First-principles data

When Mo4AuGeC2 (P-6m2) is calculated with MS-B86bl, the N(E) within ~0.2 eV of E_F is 0.556 states/eV per atom.
When trigonal Ni2Fe7 (P-31m) is calculated with MACE-MPA-0 (machine-learned potential) (remark: without LO-TO splitting), the top zone-centre optical mode is 199 1/cm.
We ran optPBE-vdW on PbHgSTe (R3m) (at 0.5 GPa) and found that its N(E) within ~0.2 eV of E_F is 0.245 states/eV per atom.
We ran r2SCAN on tetragonal NiCo4RuTi4 (P4/mmm) (+0.75% equibiaxial strain in (001)) and found that its cell length a is 3.038 Å, its cell parameter along the c axis is 13.85 Å, its density ρ is 7.629 g/cm³, its ⟨d_NN⟩ is 2.518 Å, its shortest bond length from Ru to its first coordination sphere is 2.646 Å and its distance from ruthenium to the furthest atom in its first coordination sphere is 3.038 Å.
We ran PET-OMat-S (machine-learned potential) on tetragonal Cu4U2Sb5 (I4/mmm) and found that its bulk modulus B is 77 GPa.
We ran DD-RSH-CAM on monoclinic C12H12S4 (P21/c) (at 8 GPa) and found that its calculated band-gap energy is 2.18 eV.
We ran r2SCAN on monoclinic Si3C4 (C2/m) (using the Ge3C4 cell parameters) and found that its harmonic mean of the directional hole effective masses is 0.405 m_0.
We ran LDA on monoclinic C10H10F6ClN2P (C2/m) (remark: doubtful: the cell may not be fully relaxed) and found that its calculated lowest direct bandgap is 4.328 eV.